Compound  System  Functional  Remark  Result
the reaction CH2CHCHCH2* + O* → CH2CHCCH2* + OH* on Ir(111)  -  harmonic transition-state theory on RPBE//rev-vdW-DF2  a lower path, on which other bonds change too, may exist  base-10 logarithm of the per-site forward rate constant in s⁻¹ at 200 °C and unit coverages -3.0; base-10 logarithm of the per-site forward rate constant in s⁻¹ at 300 °C and unit coverages -0.2; base-10 logarithm of the per-site forward rate constant in s⁻¹ at 400 °C and unit coverages 1.8; log10 of the reverse reaction rate per site in s⁻¹ at unit coverages and 300 °C -1.3
reaction Rh(acac)(cod)* → Rh(acac)* + cod* on Rh(111) precovered with 2.5 CH3 per nm²  1.57 nm² cell, acac: acetylacetonate, cod: 1,5-cyclooctadiene  harmonic transition-state theory on r²SCAN+rVV10//rev-vdW-DF2  the same calculation in rev-vdW-DF2 missed its lab check on clean surfaces' barriers; the layer rearranges into a higher form than its reference, and a lower one may exist; the search may have missed a lower arrangement of the layer; DFT didn't follow the whole path; the slab's lower magnetic state isn't used; may be too fast, as any rise to the separated fragments isn't counted  base-10 logarithm of the forward reaction rate constant in s⁻¹ at 200 °C -3.4; base-10 logarithm of the forward reaction rate constant in s⁻¹ at 300 °C -0.3; base-10 logarithm of the forward reaction rate constant in s⁻¹ at 400 °C 1.9
reaction Al(N(CH3)2)2(Me-amd)* → Al(N(CH3)2)2* + Me-amd* on Al-terminated θ-CuAl2(001)  Me-amd: N,N'-dimethylacetamidinate  harmonic transition-state theory on r²SCAN+rVV10//rev-vdW-DF2  the same calculation in rev-vdW-DF2 missed its lab check on barriers  base-10 logarithm of the forward reaction rate constant in s⁻¹ at 200 °C 4.9; base-10 logarithm of the forward reaction rate constant in s⁻¹ at 300 °C 6.7; base-10 logarithm of the forward reaction rate constant in s⁻¹ at 400 °C 7.9; log10 of the reverse reaction rate per site in s⁻¹ at unit coverages and 300 °C 4.9; log10 of the reaction probability per incident gas molecule at 300 °C 0.0
loss of one H atom from adsorbed CH3C(CH3)C(CH3)CH3 to the surface, forming CH3C(CH2)C(CH3)CH3* and H*, on Al-terminated RuAl(100)  -  harmonic transition-state theory on rev-vdW-DF2  this method missed its lab check on barriers  base-10 logarithm of the forward reaction rate constant in s⁻¹ at 200 °C 3.6; base-10 logarithm of the forward reaction rate constant in s⁻¹ at 300 °C 5.2; base-10 logarithm of the forward reaction rate constant in s⁻¹ at 400 °C 6.4; log10 of the reverse reaction rate per site in s⁻¹ at unit coverages and 300 °C 1.0; log10 of the reaction probability per incident gas molecule at 300 °C -8.1
loss of one F atom from adsorbed SiCl3F to the surface, forming SiCl3* and F*, on Si-terminated Mo3Si(110)  -  harmonic transition-state theory on optB88-vdW//rev-vdW-DF2  the same calculation in rev-vdW-DF2 missed its lab check on barriers; DFT didn't follow the whole path  base-10 logarithm of the forward reaction rate constant in s⁻¹ at 200 °C 7.0; base-10 logarithm of the forward reaction rate constant in s⁻¹ at 300 °C 7.9; base-10 logarithm of the forward reaction rate constant in s⁻¹ at 400 °C 8.5; log10 of the reverse reaction rate per site in s⁻¹ at unit coverages and 300 °C 0.8; log10 of the reaction probability per incident gas molecule at 300 °C -4.0
CH3CH* → CH3* + CH* on Si-terminated NbSi2(10-12)  -  harmonic transition-state theory on r²SCAN+rVV10//rev-vdW-DF2  the same calculation in rev-vdW-DF2 missed its lab check on barriers  base-10 logarithm of the forward reaction rate constant in s⁻¹ at 200 °C -7.2; base-10 logarithm of the forward reaction rate constant in s⁻¹ at 300 °C -3.7; base-10 logarithm of the forward reaction rate constant in s⁻¹ at 400 °C -1.1; log10 of the reverse reaction rate per site in s⁻¹ at unit coverages and 300 °C -9.2
the reaction CHNH* → HCN* + H* on Si-terminated ZrSi2(021) (axes c < a < b)  -  harmonic transition-state theory on rev-vdW-DF2  this method missed its lab check on barriers  base-10 logarithm of the forward reaction rate constant in s⁻¹ at 200 °C 2.3; base-10 logarithm of the forward reaction rate constant in s⁻¹ at 300 °C 4.1; base-10 logarithm of the forward reaction rate constant in s⁻¹ at 400 °C 5.4; log10 of the reverse reaction rate per site in s⁻¹ at unit coverages and 300 °C 2.4
reaction cyclo[CCHCHCHCH]* → CHCHCHCHC* on Si-terminated TiSi(210) (axes b < c < a)  -  harmonic transition-state theory on optB88-vdW//rev-vdW-DF2  the same calculation in rev-vdW-DF2 missed its lab check on barriers; a much lower path may exist  base-10 logarithm of the forward reaction rate constant in s⁻¹ at 200 °C -4.0; base-10 logarithm of the forward reaction rate constant in s⁻¹ at 300 °C -1.0; base-10 logarithm of the forward reaction rate constant in s⁻¹ at 400 °C 1.2; log10 kr (s⁻¹) for the reverse reaction at 300 °C 1.2
the reaction CH3CHCHC(CH3)O* → CH3CCHC(CH3)O* + H* on Al/Ni-terminated NiAl(110)  -  harmonic transition-state theory on optB88-vdW//rev-vdW-DF2  the same calculation in rev-vdW-DF2 missed its lab check on barriers  base-10 logarithm of the forward reaction rate constant in s⁻¹ at 200 °C 5.3; base-10 logarithm of the forward reaction rate constant in s⁻¹ at 300 °C 6.7; base-10 logarithm of the forward reaction rate constant in s⁻¹ at 400 °C 7.8; log10 of the reverse reaction rate per site in s⁻¹ at unit coverages and 300 °C 8.6; log10 of the reaction probability per incident gas molecule at 300 °C -1.3
scission of surface-bound CHCHC(CHC)CHC into surface-bound CCHCCHC and C2H2 on Ni(111)  -  harmonic transition-state theory on r²SCAN+rVV10//rev-vdW-DF2  the same calculation in rev-vdW-DF2 missed its lab check on barriers  base-10 logarithm of the forward reaction rate constant in s⁻¹ at 200 °C 3.0; base-10 logarithm of the forward reaction rate constant in s⁻¹ at 300 °C 4.8; base-10 logarithm of the forward reaction rate constant in s⁻¹ at 400 °C 6.0; log10 of the reverse reaction rate per site in s⁻¹ at unit coverages and 300 °C 3.9
loss of one I atom from adsorbed SiICH2CHCH2 to the Co/Si-terminated CoSi(100) surface, leaving SiCH2CHCH2* and I*  -  harmonic transition-state theory on rev-vdW-DF2  this method missed its lab check on barriers  base-10 logarithm of the forward reaction rate constant in s⁻¹ at 200 °C 8.0; base-10 logarithm of the forward reaction rate constant in s⁻¹ at 300 °C 8.7; base-10 logarithm of the forward reaction rate constant in s⁻¹ at 400 °C 9.2; log10 of the reverse reaction rate per site in s⁻¹ at unit coverages and 300 °C 11.3
CH3NCCH2_ad → CH2CNCH2_ad + H_ad on IrSi (011) (Si-terminated, axes b < a < c)  -  harmonic transition-state theory on r²SCAN+rVV10//rev-vdW-DF2  the same calculation in rev-vdW-DF2 missed its lab check on barriers  base-10 logarithm of the forward reaction rate constant in s⁻¹ at 200 °C -3.3; base-10 logarithm of the forward reaction rate constant in s⁻¹ at 300 °C -0.5; base-10 logarithm of the forward reaction rate constant in s⁻¹ at 400 °C 1.4; log10 of the reverse reaction rate per site in s⁻¹ at unit coverages and 300 °C 5.1; log10 of the reaction probability per incident gas molecule at 300 °C 0.0
the reaction CH3N(CH2)CH2O* + O* → CH3N(CH2)CHO* + OH* on Cu(111)  -  harmonic transition-state theory on rev-vdW-DF2  this method missed its lab check on barriers  base-10 logarithm of the per-site forward rate constant in s⁻¹ at 200 °C and unit coverages 9.3; base-10 logarithm of the per-site forward rate constant in s⁻¹ at 300 °C and unit coverages 10.0; base-10 logarithm of the per-site forward rate constant in s⁻¹ at 400 °C and unit coverages 10.5; log10 of the reverse reaction rate per site in s⁻¹ at unit coverages and 300 °C 2.2
the reaction Ti(cyclo[CCHCHCHCHCH])(C6H6)* → Ti(C6H6)* + cyclo[CCHCHCHCHCH]* on Al-terminated γ-TiAl(110)  -  harmonic transition-state theory on rev-vdW-DF2  this method missed its lab check on barriers; the program warned about an electronic state  base-10 logarithm of the forward reaction rate constant in s⁻¹ at 200 °C 11.0; base-10 logarithm of the forward reaction rate constant in s⁻¹ at 300 °C 11.3; base-10 logarithm of the forward reaction rate constant in s⁻¹ at 400 °C 11.5; log10 of the reverse reaction rate per site in s⁻¹ at unit coverages and 300 °C 9.0
*Mo(OH) → *MoO + *H over Mo(321)  -  harmonic transition-state theory on optB88-vdW//rev-vdW-DF2  the same calculation in rev-vdW-DF2 missed its lab check on barriers  base-10 logarithm of the forward reaction rate constant in s⁻¹ at 200 °C 5.0; base-10 logarithm of the forward reaction rate constant in s⁻¹ at 300 °C 6.4; base-10 logarithm of the forward reaction rate constant in s⁻¹ at 400 °C 7.4; log10 of the reverse reaction rate per site in s⁻¹ at unit coverages and 300 °C -4.7
the reaction Si2H6* → SiH3SiH2* + H* on Si-terminated tetragonal MoSi2(112) precovered with 16.9 Si per nm²  1.24 nm² cell  harmonic transition-state theory on RPBE//rev-vdW-DF2  the surface itself rearranges; the layer rearranges into a lower form than its reference; the layer has a lower arrangement that the search missed; counts from the reactant's rearranged layer; the reactant is unbound in this method, so this means little  base-10 logarithm of the forward reaction rate constant in s⁻¹ at 200 °C 7.9; base-10 logarithm of the forward reaction rate constant in s⁻¹ at 300 °C 8.7; base-10 logarithm of the forward reaction rate constant in s⁻¹ at 400 °C 9.2
reaction of adsorbed NH2 with adsorbed O to produce adsorbed NH and OH on the Mo/N-terminated (001) surface of β-Mo2N  -  harmonic transition-state theory on r²SCAN+rVV10//rev-vdW-DF2  the same calculation in rev-vdW-DF2 missed its lab check on barriers  base-10 logarithm of the per-site forward rate constant in s⁻¹ at 200 °C and unit coverages 2.9; base-10 logarithm of the per-site forward rate constant in s⁻¹ at 300 °C and unit coverages 4.6; base-10 logarithm of the per-site forward rate constant in s⁻¹ at 400 °C and unit coverages 5.9; log10 of the reverse reaction rate per site in s⁻¹ at unit coverages and 300 °C 5.6
the reaction SiF3I* → SiF2I* + F* on Si-terminated CoSi2(111)  -  harmonic transition-state theory on rev-vdW-DF2  this method missed its lab check on barriers; a lower path, on which other bonds change too, may exist  base-10 logarithm of the forward reaction rate constant in s⁻¹ at 200 °C 1.5; base-10 logarithm of the forward reaction rate constant in s⁻¹ at 300 °C 3.3; base-10 logarithm of the forward reaction rate constant in s⁻¹ at 400 °C 4.7; log10 of the reverse reaction rate per site in s⁻¹ at unit coverages and 300 °C -1.3; log10 of the reaction probability per incident gas molecule at 300 °C -10.4
reaction Ru(Cp)* → Ru(cyclo[CCHCHCHCH])* + H* on Ru(10-15)  -  harmonic transition-state theory on RPBE//rev-vdW-DF2  the barrier may be far too high, as the path may not begin at the reactant's lowest pose  base-10 logarithm of the forward reaction rate constant in s⁻¹ at 200 °C 4.3; base-10 logarithm of the forward reaction rate constant in s⁻¹ at 300 °C 5.9; base-10 logarithm of the forward reaction rate constant in s⁻¹ at 400 °C 7.0; log10 of the reverse reaction rate per site in s⁻¹ at unit coverages and 300 °C 6.7
CH3CH2CH2CH2* → CH3CH2CH2CH* + H* on Ru/Si-terminated RuSi(110) with the CsCl structure  -  harmonic transition-state theory on RPBE//rev-vdW-DF2  -  base-10 logarithm of the forward reaction rate constant in s⁻¹ at 200 °C 4.1; base-10 logarithm of the forward reaction rate constant in s⁻¹ at 300 °C 5.6; base-10 logarithm of the forward reaction rate constant in s⁻¹ at 400 °C 6.7; log10 of the reverse reaction rate per site in s⁻¹ at unit coverages and 300 °C 9.9
dissociation of adsorbed Al(N(CH3)2)2(Cp) into adsorbed Al(N(CH3)2)2 and adsorbed Cp on Al/Ir-terminated IrAl(110)  -  harmonic transition-state theory on rev-vdW-DF2  this method missed its lab check on barriers; the barrier may be too low, as DFT didn't follow the whole path  base-10 logarithm of the forward reaction rate constant in s⁻¹ at 200 °C 8.0; base-10 logarithm of the forward reaction rate constant in s⁻¹ at 300 °C 9.0; base-10 logarithm of the forward reaction rate constant in s⁻¹ at 400 °C 9.7; log10 of the reverse reaction rate per site in s⁻¹ at unit coverages and 300 °C 5.0; log10 of the reaction probability per incident gas molecule at 300 °C 0.0
the reaction Al(CH2CHCH2)Cl2* → Al(CH2CHCH2)Cl* + Cl* on Al/Co-terminated CoAl(110)  -  harmonic transition-state theory on RPBE//rev-vdW-DF2  -  base-10 logarithm of the forward reaction rate constant in s⁻¹ at 200 °C 10.4; base-10 logarithm of the forward reaction rate constant in s⁻¹ at 300 °C 10.7; base-10 logarithm of the forward reaction rate constant in s⁻¹ at 400 °C 11.0; log10 of the reverse reaction rate per site in s⁻¹ at unit coverages and 300 °C 10.3; log10 of the reaction probability per incident gas molecule at 300 °C 0.0
breakup of surface-bound HCHO into an adsorbed CH2 fragment and one oxygen adatom on the scandium/silicon-terminated (010) face of ScSi (c the shortest axis, b the longest)  -  harmonic transition-state theory on rev-vdW-DF2  this method missed its lab check on barriers  base-10 logarithm of the forward reaction rate constant in s⁻¹ at 200 °C 1.2; base-10 logarithm of the forward reaction rate constant in s⁻¹ at 300 °C 3.3; base-10 logarithm of the forward reaction rate constant in s⁻¹ at 400 °C 4.8; log10 of the reaction probability per incident gas molecule at 300 °C 0.0
*WO2F → *WO2 + *F over W(110)  -  harmonic transition-state theory on r²SCAN+rVV10//rev-vdW-DF2  the same calculation in rev-vdW-DF2 missed its lab check on barriers  base-10 logarithm of the forward reaction rate constant in s⁻¹ at 200 °C -1.4; base-10 logarithm of the forward reaction rate constant in s⁻¹ at 300 °C 1.0; base-10 logarithm of the forward reaction rate constant in s⁻¹ at 400 °C 2.7; log10 of the reverse reaction rate per site in s⁻¹ at unit coverages and 300 °C 2.7